DFT (PBEsol) gives hexagonal Co6MoSi6 (P6/mmm, No. 191) a mean atomic volume of 11.3 Å3/atom.